{"compound": "MgBaSbF", "space_group": "P4/nmm", "system": "temperature: 600 K", "method": "r2SCAN+rVV10", "lattice thermal conductivity [W/(m K)]": 2.1, "isotopically pure lattice thermal conductivity [W/(m K)]": 2.1, "lattice thermal conductivity in 100 nm grains [W/(m K)]": 1.6, "lattice thermal diffusivity [mm²/s]": 1.3, "isochoric heat capacity [MJ/(m³ K)]": 1.59, "heat capacity weighted anharmonic linewidth percent of frequency": 3.8}
{"compound": "AlInAg2Te4", "space_group": "I-4", "method": "HSE06+SOC", "undoped conductivity over relaxation time (a, 900 K) [×10¹⁸ per Ω m s]": 0.0011, "undoped conductivity over relaxation time (c, 900 K) [×10¹⁸ per Ω m s]": 0.0010}
{"compound": "Mo2Gd5O12", "space_group": "P1", "method": "r2SCAN+U and HSE06", "largest shear thickness coupling k2 [%]": 0.6, "largest clamped film e31f [C/m²]": 0.36, "largest harvesting figure [GPa]": 0.8}
{"compound": "IrGeP", "space_group": "Pmn21", "system": "temperature: 300 K", "method": "DFT (r2SCAN)", "frequency below which heat is carried in 100 nm grains (50%) [cm-1]": 106, "frequency below which heat is carried in 100 nm grains (90%) [cm-1]": 175}